Computed values

According to transition-state theory with Eckart tunneling on PW6B95-D3(BJ)//ωB97X-D3(BJ), the gas-phase reaction Ru(C2H5)Cp(CO) + SiF(OH)(OSiH3)2 → RuH(OSiF(OSiH3)2)(C2H5)Cp(CO) (second reactant: a molecular model of a silanol beside a fluoride; surface modeled: silica) (remark: not checked against measurements) has a log10(k∞/cm³ molecule⁻¹ s⁻¹) at 100 °C of -26.6, a log10(k∞/cm³ molecule⁻¹ s⁻¹) at 200 °C of -24.7, a log10(k∞/cm³ molecule⁻¹ s⁻¹) at 300 °C of -23.4 and a log10(k∞/cm³ molecule⁻¹ s⁻¹) at 400 °C of -22.5. At the transition-state theory with Eckart tunneling on ωB97M-V//ωB97X-D3(BJ) level, the gas-phase oxidative addition Rh(hfac)(CO)2 + SiH4 → RhH(SiH3)(hfac)(CO)2 (hfac: hexafluoroacetylacetonate) (remark: this method missed its lab check on rates; may be far slower at low pressure) shows a log10(k∞/cm³ molecule⁻¹ s⁻¹) at 100 °C of -20.2, a log10(k∞/cm³ molecule⁻¹ s⁻¹) at 200 °C of -18.7, a log10(k∞/cm³ molecule⁻¹ s⁻¹) at 300 °C of -17.7 and a log10(k∞/cm³ molecule⁻¹ s⁻¹) at 400 °C of -16.9. According to transition-state theory with Eckart tunneling on PW6B95-D3(BJ)//ωB97X-D3(BJ), the addition reaction WOCl4 + SiH2Cl2 → W(SiH2ClO)Cl5 in the gas phase (remark: not checked against measurements; may be far slower at low pressure) has a log10(k∞/cm³ molecule⁻¹ s⁻¹) at 100 °C of -26.3, a log10(k∞/cm³ molecule⁻¹ s⁻¹) at 200 °C of -23.9, a log10(k∞/cm³ molecule⁻¹ s⁻¹) at 300 °C of -22.4 and a log10(k∞/cm³ molecule⁻¹ s⁻¹) at 400 °C of -21.3. According to transition-state theory with Eckart tunneling on PW6B95-D3(BJ)//ωB97X-D3(BJ), PtCl2(CO)2 + CH3CH(CH3)OH → Pt(CH3CH(CH3)O)Cl(CO)2 + HCl (protonolysis, gas phase) (remark: the same calculation in ωB97M-V missed its lab check on rates) has a log10(k∞/cm³ molecule⁻¹ s⁻¹) at 100 °C of -28.1, a log10(k∞/cm³ molecule⁻¹ s⁻¹) at 200 °C of -25.5, a log10(k∞/cm³ molecule⁻¹ s⁻¹) at 300 °C of -23.8 and a log10(k∞/cm³ molecule⁻¹ s⁻¹) at 400 °C of -22.6. According to transition-state theory with Eckart tunneling on CCSD(T)//ωB97X-D3(BJ), the abstraction MoBr4(g) + H(g) → MoBr3(g) + HBr(g) (remark: not checked against measurements; its basis overbinds saddles with such heavy atoms, so the barrier is probably too low) has a log10(k∞/cm³ molecule⁻¹ s⁻¹) at 100 °C of -12.0, a log10(k∞/cm³ molecule⁻¹ s⁻¹) at 200 °C of -11.6, a log10(k∞/cm³ molecule⁻¹ s⁻¹) at 300 °C of -11.2 and a log10(k∞/cm³ molecule⁻¹ s⁻¹) at 400 °C of -11.0. At the transition-state theory with Eckart tunneling on PW6B95-D3(BJ)//ωB97X-D3(BJ) level, the gas-phase protolysis Ir(EtCp)(chd) + HI → Ir(chd)I + EtCpH (EtCpH: 1-ethylcyclopentadiene, chd: 1,3-cyclohexadiene) (remark: the same calculation in ωB97M-V missed its lab check on rates) shows a log10(k∞/cm³ molecule⁻¹ s⁻¹) at 100 °C of -24.5, a log10(k∞/cm³ molecule⁻¹ s⁻¹) at 200 °C of -22.3, a log10(k∞/cm³ molecule⁻¹ s⁻¹) at 300 °C of -20.9 and a log10(k∞/cm³ molecule⁻¹ s⁻¹) at 400 °C of -19.9. According to transition-state theory with Eckart tunneling on r²SCAN-D4//ωB97X-D3(BJ), the gas-phase protolysis MoCl5 + H2O2 → Mo(OOH)Cl4 + HCl (remark: the same calculation in ωB97M-V missed its lab check on rates) has a log10(k∞/cm³ molecule⁻¹ s⁻¹) at 100 °C of -14.4, a log10(k∞/cm³ molecule⁻¹ s⁻¹) at 200 °C of -14.4, a log10(k∞/cm³ molecule⁻¹ s⁻¹) at 300 °C of -14.4 and a log10(k∞/cm³ molecule⁻¹ s⁻¹) at 400 °C of -14.3. According to transition-state theory with Eckart tunneling on PW6B95-D3(BJ)//ωB97X-D3(BJ), the oxidative addition reaction Mo(CO)5 + H2O → MoH(OH)(CO)5 in the gas phase (remark: the same calculation in ωB97M-V missed its lab check on rates; may be far slower at low pressure) has a log10(k∞/cm³ molecule⁻¹ s⁻¹) at 100 °C of -28.7, a log10(k∞/cm³ molecule⁻¹ s⁻¹) at 200 °C of -25.4, a log10(k∞/cm³ molecule⁻¹ s⁻¹) at 300 °C of -23.1 and a log10(k∞/cm³ molecule⁻¹ s⁻¹) at 400 °C of -21.5. According to transition-state theory with Eckart tunneling on ωB97M-V//ωB97X-D3(BJ), the gas-phase reaction Zr(N(CH3)2)4 + cyclo[NHSiH2NHSiH2] → Zr(NHSiH2NHSiH2N(CH3)2)(N(CH3)2)3 (second reactant: a molecular model of a silazane ring of two Si; surface modeled: silicon nitride) (remark: not checked against measurements; a structure keeps a stray imaginary mode; overstated, as the saddle lies below the reactants) has a log10(k∞/cm³ molecule⁻¹ s⁻¹) at 100 °C of -9.6, a log10(k∞/cm³ molecule⁻¹ s⁻¹) at 200 °C of -9.8, a log10(k∞/cm³ molecule⁻¹ s⁻¹) at 300 °C of -10.7 and a log10(k∞/cm³ molecule⁻¹ s⁻¹) at 400 °C of -11.5. At the transition-state theory with Eckart tunneling on PW6B95-D3(BJ)//ωB97X-D3(BJ) level, the oxidative addition reaction Ru(CH2CHCH2)2 + SiH2Cl2 → RuH(CH2CHCH2)2(SiHCl2) in the gas phase (remark: the same calculation in ωB97M-V missed its lab check on rates; in ωB97M-V at 300 °C it's limited by collisions, so only an upper bound; overstated, as the saddle lies below the reactants; may be far slower at low pressure) shows a log10(k∞/cm³ molecule⁻¹ s⁻¹) at 100 °C of -9.6, a log10(k∞/cm³ molecule⁻¹ s⁻¹) at 200 °C of -9.5, a log10(k∞/cm³ molecule⁻¹ s⁻¹) at 300 °C of -9.5 and a log10(k∞/cm³ molecule⁻¹ s⁻¹) at 400 °C of -9.4. At the transition-state theory with Eckart tunneling on ωB97M-V//ωB97X-D3(BJ) level, Al(CH3)3 + CH3CH(CH3)OH → Al(CH3CH(CH3)O)(CH3)2 + CH4 (protonolysis, gas phase) (remark: this method missed its lab check on rates; overstated, as the saddle lies below the reactants) shows a log10(k∞/cm³ molecule⁻¹ s⁻¹) at 100 °C of -12.4, a log10(k∞/cm³ molecule⁻¹ s⁻¹) at 200 °C of -12.9, a log10(k∞/cm³ molecule⁻¹ s⁻¹) at 300 °C of -13.3 and a log10(k∞/cm³ molecule⁻¹ s⁻¹) at 400 °C of -13.5. At the transition-state theory with Eckart tunneling on ωB97M-V//ωB97X-D3(BJ) level, the metathesis reaction TiBr4 + SiH(CH3)3 → TiHBr3 + SiBr(CH3)3 in the gas phase (remark: not checked against measurements) shows a log10(k∞/cm³ molecule⁻¹ s⁻¹) at 100 °C of -27.7, a log10(k∞/cm³ molecule⁻¹ s⁻¹) at 200 °C of -25.0, a log10(k∞/cm³ molecule⁻¹ s⁻¹) at 300 °C of -23.1 and a log10(k∞/cm³ molecule⁻¹ s⁻¹) at 400 °C of -21.8. At the transition-state theory with Eckart tunneling on r²SCAN-D4//ωB97X-D3(BJ) level, the gas-phase abstraction WH2Cp2 + NH2 → WHCp2 + NH3 (remark: not checked against measurements; overstated, as the saddle lies below the reactants; strong spin-orbit coupling is left out) shows a log10(k∞/cm³ molecule⁻¹ s⁻¹) at 100 °C of -10.6, a log10(k∞/cm³ molecule⁻¹ s⁻¹) at 200 °C of -11.0, a log10(k∞/cm³ molecule⁻¹ s⁻¹) at 300 °C of -11.1 and a log10(k∞/cm³ molecule⁻¹ s⁻¹) at 400 °C of -11.2. According to transition-state theory with Eckart tunneling on ωB97M-V//ωB97X-D3(BJ) (ωB97X-V for some structures), the gas-phase reaction MoCl5 + cyclo[CH2SiH2CH2SiH2] → Mo(CH2SiH2CH2SiH2Cl)Cl4 (second reactant: a molecular model of a carbosilane ring of two Si; surface modeled: a low-k organosilicate) (remark: not checked against measurements) has a log10(k∞/cm³ molecule⁻¹ s⁻¹) at 100 °C of -26.5, a log10(k∞/cm³ molecule⁻¹ s⁻¹) at 200 °C of -24.1, a log10(k∞/cm³ molecule⁻¹ s⁻¹) at 300 °C of -22.6 and a log10(k∞/cm³ molecule⁻¹ s⁻¹) at 400 °C of -21.4. According to transition-state theory with Eckart tunneling on CCSD(T)//ωB97X-D3(BJ), the metathesis reaction GaF3 + AlH3 → GaHF2 + AlH2F in the gas phase (remark: not checked against measurements; in ωB97M-V at 300 °C it's limited by collisions, so only an upper bound; overstated, as the saddle lies below the reactants; the pair may be trapped as a complex; its basis overbinds saddles with such heavy atoms, so the barrier is probably too low) has a log10(k∞/cm³ molecule⁻¹ s⁻¹) at 100 °C of -9.3, a log10(k∞/cm³ molecule⁻¹ s⁻¹) at 200 °C of -9.3, a log10(k∞/cm³ molecule⁻¹ s⁻¹) at 300 °C of -9.3 and a log10(k∞/cm³ molecule⁻¹ s⁻¹) at 400 °C of -9.2. At the transition-state theory with Eckart tunneling on PBE0-D3(BJ)//ωB97X-D3(BJ) level, the gas-phase reaction HCl + Si(CH3)(OSiH3)3 → CH4 + SiCl(OSiH3)3 (second reactant: a molecular model of a methyl; surface modeled: a low-k organosilicate) (remark: not checked against measurements) shows a log10(k∞/cm³ molecule⁻¹ s⁻¹) at 100 °C of -35.0, a log10(k∞/cm³ molecule⁻¹ s⁻¹) at 200 °C of -30.5, a log10(k∞/cm³ molecule⁻¹ s⁻¹) at 300 °C of -27.5 and a log10(k∞/cm³ molecule⁻¹ s⁻¹) at 400 °C of -25.4. At the transition-state theory with Eckart tunneling on ωB97M-V//ωB97X-D3(BJ) level, the gas-phase ligand exchange SiH2Cl2 + Al(CH3)3 → SiHCl2CH3 + AlH(CH3)2 (remark: not checked against measurements) shows a log10(k∞/cm³ molecule⁻¹ s⁻¹) at 100 °C of -24.9, a log10(k∞/cm³ molecule⁻¹ s⁻¹) at 200 °C of -22.9, a log10(k∞/cm³ molecule⁻¹ s⁻¹) at 300 °C of -21.5 and a log10(k∞/cm³ molecule⁻¹ s⁻¹) at 400 °C of -20.5. At the transition-state theory with Eckart tunneling on ωB97M-V//ωB97X-D3(BJ) level, the gas-phase reaction Si(CH3)2(N(CH3)2)2 + C6H5OH → Si(CH3)2(OC6H5)(N(CH3)2) + HN(CH3)2 (second reactant: a molecular model of a phenolic hydroxyl; surface modeled: an oxidised carbon mask, or a resist) (remark: not checked against measurements; part of the path wasn't followed, so the barrier may be higher) shows a log10(k∞/cm³ molecule⁻¹ s⁻¹) at 100 °C of -23.5, a log10(k∞/cm³ molecule⁻¹ s⁻¹) at 200 °C of -22.0, a log10(k∞/cm³ molecule⁻¹ s⁻¹) at 300 °C of -21.1 and a log10(k∞/cm³ molecule⁻¹ s⁻¹) at 400 °C of -20.4. At the transition-state theory with Eckart tunneling on PW6B95-D3(BJ)//ωB97X-D3(BJ) level, the gas-phase abstraction pathway from WF6 + CH3 to WF5 + CH3F (remark: not checked against measurements; strong spin-orbit coupling is left out) shows a log10(k∞/cm³ molecule⁻¹ s⁻¹) at 100 °C of -18.1, a log10(k∞/cm³ molecule⁻¹ s⁻¹) at 200 °C of -16.7, a log10(k∞/cm³ molecule⁻¹ s⁻¹) at 300 °C of -15.7 and a log10(k∞/cm³ molecule⁻¹ s⁻¹) at 400 °C of -15.0. At the transition-state theory with Eckart tunneling on PBE0-D3(BJ)//ωB97X-D3(BJ) level, the gas-phase oxidative addition Ir(C2H4)Cp + H2O → IrH(C2H4)Cp(OH) (remark: the same calculation in ωB97M-V missed its lab check on rates; may be far slower at low pressure) shows a log10(k∞/cm³ molecule⁻¹ s⁻¹) at 100 °C of -14.6, a log10(k∞/cm³ molecule⁻¹ s⁻¹) at 200 °C of -14.4, a log10(k∞/cm³ molecule⁻¹ s⁻¹) at 300 °C of -14.3 and a log10(k∞/cm³ molecule⁻¹ s⁻¹) at 400 °C of -14.1. At the transition-state theory with Eckart tunneling on PBE0-D3(BJ)//ωB97X-D3(BJ) level, the gas-phase oxidative addition Rh(hfac)(CO) + NH3 → RhH(hfac)(NH2)(CO) (hfac: hexafluoroacetylacetonate) (remark: the same calculation in ωB97M-V missed its lab check on rates; may be far slower at low pressure; the pair may be trapped as a complex) shows a log10(k∞/cm³ molecule⁻¹ s⁻¹) at 100 °C of -13.2, a log10(k∞/cm³ molecule⁻¹ s⁻¹) at 200 °C of -13.4, a log10(k∞/cm³ molecule⁻¹ s⁻¹) at 300 °C of -13.5 and a log10(k∞/cm³ molecule⁻¹ s⁻¹) at 400 °C of -13.5. According to transition-state theory with Eckart tunneling on PBE0-D3(BJ)//ωB97X-D3(BJ), the gas-phase ligand exchange MoO2Br2 + Al(C2H5)3 → MoO2(C2H5)Br + Al(C2H5)2Br (remark: not checked against measurements; overstated, as the saddle lies below the reactants) has a log10(k∞/cm³ molecule⁻¹ s⁻¹) at 100 °C of -10.8, a log10(k∞/cm³ molecule⁻¹ s⁻¹) at 200 °C of -12.0, a log10(k∞/cm³ molecule⁻¹ s⁻¹) at 300 °C of -12.7 and a log10(k∞/cm³ molecule⁻¹ s⁻¹) at 400 °C of -13.2. According to transition-state theory with Eckart tunneling on PBE0-D3(BJ)//ωB97X-D3(BJ), the metathesis reaction Ti(CH3)Cl3 + Si2H6 → TiHCl3 + CH3SiH2SiH3 in the gas phase (remark: not checked against measurements) has a log10(k∞/cm³ molecule⁻¹ s⁻¹) at 100 °C of -29.5, a log10(k∞/cm³ molecule⁻¹ s⁻¹) at 200 °C of -26.5, a log10(k∞/cm³ molecule⁻¹ s⁻¹) at 300 °C of -24.6 and a log10(k∞/cm³ molecule⁻¹ s⁻¹) at 400 °C of -23.2. According to transition-state theory with Eckart tunneling on PBE0-D3(BJ)//ωB97X-D3(BJ), the metathesis reaction SiHCl3 + SiH(CH3)3 → SiH2Cl2 + SiCl(CH3)3 in the gas phase (remark: not checked against measurements) has a log10(k∞/cm³ molecule⁻¹ s⁻¹) at 100 °C of -35.0, a log10(k∞/cm³ molecule⁻¹ s⁻¹) at 200 °C of -30.7, a log10(k∞/cm³ molecule⁻¹ s⁻¹) at 300 °C of -27.9 and a log10(k∞/cm³ molecule⁻¹ s⁻¹) at 400 °C of -25.9.